Simulation summary

* a-InGaZnO<sub>4</sub> (cooling rate 3 K/ps), Ga atom (bonded to 5 O; 3.57 Å from the defect) at an O vacancy (charge 0; the missing O was bonded to 1 Ga and 3 Zn; nearest metals Ga at 1.6 Å, Zn at 1.8 Å, Zn at 1.8 Å, Zn at 3.1 Å and Ga at 3.4 Å): HSE06 on r²SCAN geometries (remark: such values missed their lab check; a learned potential made the glass) nuclear quadrupole coupling constant C_Q of ⁷¹Ga -10.3 MHz